formula  space group  case  method  volume per atom [A^3/atom]
LaPd<sub>2</sub>Ga<sub>1.5</sub>Sb<sub>0.5</sub>  #129  random-alloy phase  r²SCAN  20.4
Ga<sub>x</sub>Al<sub>1−x</sub>Sb (x = 0.244)  #216  random-alloy phase  r²SCAN+rVV10  29.0
(Nb<sub>x</sub>Fe<sub>1−x</sub>)<sub>2</sub>O<sub>5</sub> (x = 0.625)  #15  random-alloy phase  r²SCAN  10.9
Bi0.75Eu0.25VO4  I41/amd  random alloy  r²SCAN  14.2